Computed values

Ge substituting for Ru at the Σ3 (111)[1-10] symmetric tilt grain boundary in CsCl-type RuAl, one solute atom per 0.62 nm² | DFT-PBEsol (remark: not checked against measurements) | segregation energy from a substitutional site in bulk RuAl (negative if bound) (most stable site) -1.00 eV